DFT results

At the PBE level, a neutral interstitial Li atom in hafnium germanate (Cmmm, orthorhombic) (vs. pure elements, 24 atoms/cell) shows a formation energy of -0.53 eV.